DFT results

Within r2SCAN+rVV10, ordered HgSe0.5S0.5 in I-42d is found to have an interband ε2 (0.5 eV) of 4.5, an interband ε2 (0.75 eV) of 4.1, an interband ε2 (1 eV) of 3.9, an interband ε2 (1.25 eV) of 3.8, an interband ε2 (1.5 eV) of 3.9 and an interband ε2 (2 eV) of 4.6.